Computed values

| formula | symmetry | case | theory | remark | result | measured |
|---|---|---|---|---|---|---|
| Na2BeGeSe4 | No. 82 | - | DFT-PBEsol | - | mean high-frequency relative permittivity 6.070; static refractive index n(0) averaged over directions 2.464; birefringence Δn (ne − no) -0.011 | - |
| K4SnGeSe2Te2 | No. 6 | - | r²SCAN+rVV10+SOC | - | mean atomic volume 36.7 Å³/atom | - |
| Pd6Ge2Si | P-62m | - | DFT-PBEsol | - | electron-phonon resistivity at 300 K 17.5 μΩ·cm | - |
| KRbCdSnCl6 | No. 146 | - | AM05 | - | calculated minimum direct band gap 2.681 eV | - |
| Be5Ti | No. 191 | - | hybrid DFT (HSE06) | - | elastic stiffness coefficient c33 309.4 GPa; elastic stiffness coefficient c44 178.8 GPa; VRH Poisson's ratio 0.113; longitudinal wave velocity of the polycrystalline aggregate 10.73 km/s; polycrystalline transverse sound velocity 7.087 km/s; elastic-constant Debye temperature TD 1099 K | - |
| La2Al2TeSe3 | No. 6 | - | r²SCAN+SOC | - | reciprocal of the direction-averaged inverse hole effective mass 0.325 m0 | - |
| Al4GeAs2Se | No. 121 | - | r²SCAN+D3(BJ)-ATM+SOC | - | calculated band-gap energy 1.51 eV | - |
| WPt | No. 51 | on the lattice of VPt | WC | - | average Fermi velocity 4.204 10⁵ m/s | - |
| TiMnCoSn | No. 216 | +1.5% biaxial strain in the (001) plane | DFT (r2SCAN) | - | frequency of the lowest Γ-point optical mode (negative values denote imaginary frequencies) 217.2 1/cm | - |
| NaMoTl2F6 | No. 225 | +1% biaxial strain in the (111) plane | DFT (r2SCAN) | - | maximum site-projected spin moment 1.969 μ_B; total energy per atom referenced to zero strain 0.656 meV/atom; direction-averaged in-plane stress σip (positive for tension) 0.656 GPa | - |
| BeZn3Te4 | No. 121 | - | DFT (r2SCAN) | - | ε(0) 10.0 | - |
| ZnScGaSe3Te | No. 1 | on the lattice of ZnAlGaSe3Te | DFT (r2SCAN) | - | frequency of the lowest Γ-point optical mode (negative values denote imaginary frequencies) 57.31 1/cm; mean high-frequency relative permittivity 7.097; static refractive index n(0) averaged over directions 2.664 | - |
| MoTi3N4 | No. 47 | - | PBEsol+SOC | - | electronic density of states near the Fermi level (within about 0.2 eV) 0.516 states/eV per atom | - |
| In2SbGaAlAs5 | No. 8 | +3% uniaxial strain along [001] | DFT-PBEsol | - | total energy per atom referenced to zero strain 3.785 meV/atom; uniaxial stress σ (positive in tension) 1.596 GPa | - |
| PbSiO3 | Pm-3m | -4.5% biaxial strain in the (001) plane, other dimensions held | DFT-PBEsol | doubtful | birefringence Δn (ne − no) -0.035 | unstrained PbSiO3 (alamosite, P2/c): size of the birefringence = 0.021 (single crystal, at 589 nm) |
| Mg4Pt3AuGa2 | No. 5 | - | DFT-PBEsol | - | mean atomic volume 17.6 Å³/atom | - |
| Al2PAs | No. 31 | - | PET-OMAD-S (machine-learned potential) | - | frequency of the lowest Γ-point optical mode (negative values denote imaginary frequencies) 82.01 1/cm; lattice thermal conductivity (κxx + κyy + κzz)/3 at room temperature 35.73 W/(m K); κl,avg (300 K, no isotope scattering) 35.73 W/(m K) | - |
| GaAl3AsSb3 | No. 156 | +1.2% uniaxial strain along [0001] | optB88-vdW | - | total energy per atom referenced to zero strain 1.343 meV/atom; uniaxial stress σ (positive in tension) 1.212 GPa | - |
| In2Al3PAs4 | I-4m2 | at 6 GPa | DFT-PBEsol | doubtful | mean high-frequency relative permittivity 10.29; static refractive index n(0) averaged over directions 3.209 | - |
| bcc Mo | - | +3% uniaxial strain along [001], other dimensions held | DFT (r2SCAN) | - | in-plane ρ0 × λ (⊥ c) 6.475 10⁻¹⁶ Ω m²; ρλ figure of merit for c-axis transport 6.466 10⁻¹⁶ Ω m²; total energy per atom referenced to zero strain 20.40 meV/atom; uniaxial stress σ (positive in tension) 13.45 GPa | - |
| MoCo2B2 | No. 139 | - | GAM | - | electronic density of states near the Fermi level (within about 0.2 eV) 0.731 states/eV per atom | - |
| CuHg2AlS4 | No. 82 | - | DFT (r2SCAN) | - | mean atomic volume 21.8 Å³/atom | - |
| PbHg2ZnSe4 | Pm | - | BEEF-vdW | - | mean atomic volume 31.4 Å³/atom | - |
| NbWMoS6 | Cm | - | optB88-vdW | doubtful: it includes the strain energy of another functional's geometry | formation energy referenced to the Cm phases of W2MoS6 and Nb2MoS6 -0.035 meV/atom | - |